DFT results

According to r2SCAN, Al3C (P3) has an E$_f$ of 0.00 eV/atom.
According to PBEsol, B2 Cr1 Mo2 (P4/mbm) has an E$_f$ of -0.50 eV/atom.